DFT results

zinc orthosilicate-II, Te$_{Zn}$ center, 1 in 8 by DD-RSH-CAM => calculated electronic gap between occupied and empty levels 4.127 eV
triclinic Nb$_3$Se$_5$ (No. 1) by HSEsol => calculated electronic gap between occupied and empty levels 0.000 eV
trigonal ordered W$_{0.25}$Mo$_{0.75}$S$_{1.5}$Te$_{0.5}$ (No. 156), Re$_{Mo}$ center (site 1 of 3), 1 in 9 by r2SCAN+rVV10 => calculated electronic gap between occupied and empty levels 0.000 eV
monoclinic In$_5$GaP$_4$Sb$_2$ (No. 8), Pb$_{In}$ center (site 2 of 5), 1 in 15 by DFT-LDA => calculated electronic gap between occupied and empty levels 0.000 eV
Ca3Mg2Cu2As4 (P-3m1), Bi substituting for Ca (9-fold site), 1 in 9 by DFT (PBEsol) => calculated electronic gap between occupied and empty levels 0.000 eV
tetragonal ordered InAs$_{0.75}$Sb$_{0.25}$ (No. 121) by DFT-LDA => calculated electronic gap between occupied and empty levels 0.015 eV
stannite Cu$_2$CdSnTe$_4$, P$_{Cd}$ center, 1 in 4 by r2SCAN+D3(BJ) => calculated electronic gap between occupied and empty levels 0.000 eV
In3SbTe6 (P21/m), I substituting for Te (site 1 of 6), 1 in 24 by vdW-DF-cx => calculated electronic gap between occupied and empty levels 0.000 eV
rhombohedral tetraarsenic triselenide (No. 166), Ge$_{As}$ center (3-fold site), 1 in 16 by HSE06+D3(BJ) => calculated electronic gap between occupied and empty levels 0.000 eV
rhombohedral KNa$_2$Au$_3$P$_2$ (No. 166), Ge$_{P}$ center, 1 in 16 by DFT (PBEsol) => calculated electronic gap between occupied and empty levels 0.000 eV
In7HgP4As4 (P1), middle pair by DFT (PBEsol) => calculated electronic gap between occupied and empty levels 0.000 eV
orthorhombic GaB$_4$P$_5$ (No. 44), neutral F$_{i}$ center, 30-atom cell by PBEsol+D3 => calculated electronic gap between occupied and empty levels 0.000 eV
Ga6Al2N5P3 (Pm), neutral Ga vacancy (site 6 of 6), 32-atom cell by r2SCAN meta-GGA => calculated electronic gap between occupied and empty levels 0.000 eV
ilmenite nickel titanium trioxide (No. 148), Bi$_{Ti}$ center, 1 in 8 by DFT-LDA (remark: not the ground state; doubtful: the moment doesn't fit the electron count, so bands are partly filled on this k-mesh) => calculated electronic gap between occupied and empty levels 0.000 eV
delafossite copper(I) gallium oxide (No. 166), Rh$_{Cu}$ center, 7.69% Rh by HSE06 hybrid DFT => calculated electronic gap between occupied and empty levels 1.365 eV
orthorhombic RuAl$_2$ (No. 70), Ag$_{Ru}$ center, 1 in 8 by HSE06 hybrid DFT => calculated electronic gap between occupied and empty levels 0.000 eV